Task: estimate the HSE result for cubic ordered LiCl₀.₇₅Br₀.₂₅ (space group Pm3̄m, cubic).
Answer: unit-cell parameter a 5.216 Å, ρ_calc 2.505 g/cc, ⟨dNN⟩ 2.608 Å, shortest Li–X distance (X in the first shell) 2.608 Å and longest Li bond length in the first coordination shell 2.608 Å